Ba3Cr2S6 (I4/mmm); r2SCAN; formation energy -1.77 eV/atom